First-principles data

* Co2WSi3 in P-4m2, No. 115: PET-OMat-S (machine-learned potential) frequency of the lowest Γ-point optical mode (negative values denote imaginary frequencies) 193.1 1/cm